crystal & space group & case & method & remark & surface formation energy [J m-2] \\
\hline
(100)-oriented YMn2B2 surface & I4/mmm & 3.4 Å thin film & PET-OMat-S (machine-learned potential) & - & 2.00 \\
RbO3 & P21/c & (010) surface, 8.5 Å film & DFT-r2SCAN & doubtful: it includes the strain energy of another functional's geometry & 0.16 \\